Calculated properties

crystal, functional, valence offset (film less substrate) [eV], conduction offset (film less substrate) [eV]
InGaSb2(100) (P-4m2) [zincblende (110)] with an yttrium fluoride (010) (Pnma) overlayer, r2SCAN+rVV10 with HSE06 band edges, -6.45, 3.75
P212121 BaGeO3(001) on P63/mmc WSe2(0001), r2SCAN+rVV10 with HSE06 band edges, -1.77, 2.32
magnesium germanium arsenide (001) (I-42d) with a thallium indium diselenide (211) (I4/mcm) overlayer, r2SCAN+rVV10 with HSE06 band edges, -0.288, -0.853
AlInN2(100) (Pmc21) [wurtzite (11-20)] with a sodium chloride (100) (Fm-3m) overlayer, r2SCAN+rVV10 with HSE06 band edges, -3.15, 1.02
tungsten diselenide (0001) (P63/mmc) with a lanthanum ferrite (110) (Pnma) overlayer, r2SCAN+rVV10 with HSE06 band edges, -0.995, 1.25
"P-43m Cu3TaTe4(100) on Pm-3m BaSnO3(110), fit 3", r2SCAN+rVV10 with HSE06 band edges, 2.71, 1.76
copper gallium sulfide (101) (I-42d) with a tin disulfide (0001) (P-3m1) overlayer, r2SCAN+rVV10 with HSE06 band edges, -1.33, -1.23
germanium(100) (Fd-3m) with a zinc indium selenide (100) (I-4) overlayer, r2SCAN+rVV10 with HSE06 band edges, -1.39, -0.249